DFT results

| Compound | Space group | Theory | Result | experimental value |
|---|---|---|---|---|
| skutterudite LaCo4Sb12 | - | DFT (r2SCAN) | DOS at EF 0.36 per eV per atom | - |
| AgAlCr4S8 | F-43m | hybrid DFT (HSE06) | theoretical band gap Eg 2.4 eV | - |
| MgMnTiS4 | Imma | DFT (r2SCAN) | enthalpy of formation -1.4 eV per atom | - |
| NH4BF4 | Pnma | r2SCAN+rVV10 | linear pressure coefficient of Eg 166 meV/GPa; theoretical dE_g/d ln V -4.17 eV; theoretical volume deformation potential of the minimum direct band gap -4.17 eV; bulk modulus under hydrostatic loading 25.1 GPa | bulk modulus 15.7 GPa |
| SiP2O7 | P6_3/m | DFT (r2SCAN) | Vzz(Si) 0.175 ×10²¹ V/m²; η of the EFG at Si 0.00; Vzz(P) 4.39 ×10²¹ V/m²; η of the EFG at P 0.00 | - |
| Y2HfSi2 | P4/mbm | DFT (r2SCAN) | Vzz(Y) -0.22 ×10²¹ V/m²; η of the EFG at Y 0.83; Vzz(Hf) 16.4 ×10²¹ V/m²; η of the EFG at Hf 0.00; Hf quadrupolar coupling constant CQ (absolute value) 1339 MHz; highest-frequency Hf NQR line 287 MHz | - |
| Ba2FeNbO6 | Fm-3m | r2SCAN+U | B/G 1.76; longitudinal sound velocity vL 6.71 km/s; sound velocity vT (shear mode) 3.81 km/s; mean sound speed 4.24 km/s; Debye temperature θD 532 K; lower limit of lattice thermal conductivity 1.4 W/(m K) | - |
| Ca2SnIrO6 | P2_1/c | DFT (r2SCAN) | mean atomic volume 12 A^3/atom | - |